DFT results

[r2SCAN meta-GGA] Sc2OsZn in Fm-3m, #225: density ρ = 8.35 g/cc, decomposition energy ΔE_d (compound minus competing phases) = 24 meV atom⁻¹, cohesive energy = 4.89 eV atom⁻¹, DOS at the Fermi level = 0.45 per eV per atom